{"compound": "C10H6Cl6CoN2", "space_group": "P-4b2, no. 117", "method": "r2SCAN+rVV10", "B/G ratio": 2.11, "P-wave velocity VP [km/s]": 3.64, "shear-wave speed cs [km/s]": 1.96, "mean sound speed [km/s]": 2.19, "θD [K]": 275, "minimal lattice thermal conductivity (k_min) [W/mK]": 0.75}
{"compound": "Ba4SiP4", "space_group": "P42/nmc", "method": "r2SCAN+rVV10", "B/G ratio": 2.07, "P-wave velocity VP [km/s]": 4.15, "shear-wave speed cs [km/s]": 2.25, "mean sound speed [km/s]": 2.51, "θD [K]": 239, "minimal lattice thermal conductivity (k_min) [W/mK]": 0.49}
{"compound": "HfZr2Ru3", "space_group": "P-3m1", "method": "DFT-r2SCAN", "remark": "metallic, and in good metals electrons carry most of the heat", "B/G ratio": 2.08, "P-wave velocity VP [km/s]": 5.50, "shear-wave speed cs [km/s]": 2.98, "mean sound speed [km/s]": 3.33, "θD [K]": 384, "minimal lattice thermal conductivity (k_min) [W/mK]": 0.96}
{"compound": "SrCaAl", "space_group": "C2/m, no. 12", "method": "DFT-r2SCAN", "remark": "metallic, and in good metals electrons carry most of the heat", "B/G ratio": 1.67, "P-wave velocity VP [km/s]": 4.29, "shear-wave speed cs [km/s]": 2.47, "mean sound speed [km/s]": 2.74, "θD [K]": 242, "minimal lattice thermal conductivity (k_min) [W/mK]": 0.45}
{"compound": "La6CS5", "space_group": "C2/m, no. 12", "method": "DFT-r2SCAN", "remark": "metallic, and in good metals electrons carry most of the heat", "B/G ratio": 1.80, "P-wave velocity VP [km/s]": 5.11, "shear-wave speed cs [km/s]": 2.89, "mean sound speed [km/s]": 3.21, "θD [K]": 327, "minimal lattice thermal conductivity (k_min) [W/mK]": 0.71}
{"compound": "Fe3Al2Ge3", "space_group": "P-1, no. 2", "method": "DFT-r2SCAN", "remark": "metallic, and in good metals electrons carry most of the heat", "B/G ratio": 1.22, "P-wave velocity VP [km/s]": 5.70, "shear-wave speed cs [km/s]": 3.57, "mean sound speed [km/s]": 3.93, "θD [K]": 492, "minimal lattice thermal conductivity (k_min) [W/mK]": 1.3}
{"compound": "Ti6MnRu5", "space_group": "Immm, no. 71", "method": "DFT-r2SCAN", "remark": "metallic, and in good metals electrons carry most of the heat", "B/G ratio": 1.99, "P-wave velocity VP [km/s]": 6.73, "shear-wave speed cs [km/s]": 3.69, "mean sound speed [km/s]": 4.12, "θD [K]": 506, "minimal lattice thermal conductivity (k_min) [W/mK]": 1.3}
{"compound": "BaCrC", "space_group": "P4/nmm, no. 129", "method": "r2SCAN+rVV10", "remark": "metallic, and in good metals electrons carry most of the heat", "B/G ratio": 2.16, "P-wave velocity VP [km/s]": 3.68, "shear-wave speed cs [km/s]": 1.97, "mean sound speed [km/s]": 2.20, "θD [K]": 233, "minimal lattice thermal conductivity (k_min) [W/mK]": 0.54}